Simulation summary

Task: estimate the r2SCAN+rVV10 result for a surface O atom (bonded to Ta, and to Ta of the adsorbate; 1.0 Å below the adsorbate-free surface's top heavy atom) beside the adsorbed product of the step O-H* + TaCl5 → O-TaCl4* + HCl on non-crystalline Ta2O5 carrying 4.7 OH per nm² of surface (surface concentration Γ = 0.79 nm⁻²) (remark: one small patch, and a learned potential made the glass; the surface is metastable, as it has a lower form; the product may have lower forms).
Answer: O–Ta bond length 2.11 angstrom and distance from surface O to the bonded Ta atom of the adsorbate 1.77 angstrom